First-principles data

Calculations on HfCaS<sub>3</sub> in Pnma with r2SCAN+rVV10 yield a net moment of 0.00 μB/atom. With r2SCAN meta-GGA, we obtain for GaTi<sub>3</sub>C<sub>4</sub> in Pm-3m a net moment of 0.00 μB/atom. Calculations on CaCu5-type Fe<sub>5</sub>Gd with r2SCAN meta-GGA yield a net moment of 0.85 μB/atom. In the lab, it shows a saturation moment per atom of 0.833 μB (hexagonal). With r2SCAN meta-GGA, we obtain for Pd<sub>6</sub>MnNb in P4/mmm (remark: the magnetic order is undecided) a net moment of 0.58 μB/atom. Calculations on Mg<sub>2</sub>LaP<sub>2</sub> in P-3m1 with r2SCAN meta-GGA yield a net moment of 0.00 μB/atom. Calculations on KSn4Te5 in C2/m with r2SCAN+rVV10 yield a net moment of 0.00 μB/atom. Calculations on FeTiSbO6 in P42nm with r2SCAN+U yield a net moment of 0.00 μB/atom. With r2SCAN+rVV10, we obtain for SnHgCu<sub>2</sub>TeS<sub>3</sub> in Cm a net moment of 0.00 μB/atom. With HSEsol, we obtain for Ti<sub>3</sub>Sr<sub>2</sub>O<sub>8</sub> in C2/m a net moment of 0.00 μB/atom. Calculations on BaTeS<sub>3</sub> in Pnma with HSE06 hybrid DFT yield a net moment of 0.00 μB/atom. With r2SCAN+rVV10, we obtain for V<sub>4</sub>TaSb<sub>4</sub> in I4/m a net moment of 0.00 μB/atom. Calculations on Al<sub>5</sub>Pt<sub>3</sub>Tb<sub>2</sub> in Cmc2<sub>1</sub> with r2SCAN meta-GGA (remark: 4f moments left out) yield a net moment of 0.00 μB/atom.